Within r²SCAN, Pt2Mo-type Ni$_2$Mo (-3% biaxial strain in the (001) plane) is found to have an electronic density of states near the Fermi level (within about 0.2 eV) of 0.627 states/eV per atom, an average Fermi velocity of 4.070 10⁵ m/s, an E(ε) − E(0) of 31.76 meV/atom and a mean biaxial stress (tension positive) of -14.29 GPa.

GeSn9 (R3m) (+3% biaxial strain in the (0001) plane) was studied in HISS, where its electronic density of states near the Fermi level (within about 0.2 eV) equals 0.048 states/eV per atom, its E(ε) − E(0) equals 20.05 meV/atom and its mean biaxial stress (tension positive) equals 3.057 GPa.

Within MS-B86bl, TaW (Cmmm) is found to have an electronic density of states near the Fermi level (within about 0.2 eV) of 0.723 states/eV per atom and an average Fermi velocity of 6.649 10⁵ m/s.

Within LDA, InRh$_2$Zn (Fm$\bar{3}$m) is found to have an electronic density of states near the Fermi level (within about 0.2 eV) of 0.310 states/eV per atom and an average Fermi velocity of 6.874 10⁵ m/s.

InAuSc (F$\bar{4}$3m) was studied in LDA, where its electronic density of states near the Fermi level (within about 0.2 eV) equals 1.145 states/eV per atom, its average Fermi velocity equals 2.610 10⁵ m/s, its G$_{VRH}$ equals 21.91 GPa, its E$_{VRH}$ equals 61.49 GPa, its elastic tensor component C$_{11}$ equals 138.2 GPa and its elastic tensor component C$_{12}$ equals 89.80 GPa.

Within PBEsol, Ni$_2$LaBaSb$_2$ (P$\bar{3}$m1) is found to have an electronic density of states near the Fermi level (within about 0.2 eV) of 0.716 states/eV per atom.

Within HSE12, GaAu$_2$CdBa (I$\bar{4}$m2) is found to have an electronic density of states near the Fermi level (within about 0.2 eV) of 0.402 states/eV per atom.

MnAl (P4/mmm) (at 10 GPa) was studied in HSE06, where its electronic density of states near the Fermi level (within about 0.2 eV) equals 0.301 states/eV per atom, its spin polarisation near the Fermi level equals -42.09 % and its highest spin moment of any atom equals 3.673 Bohr magnetons. When MnAl (τ, P4/mmm) at ambient pressure is measured, the ordered moment is 1.94 μB (for Mn).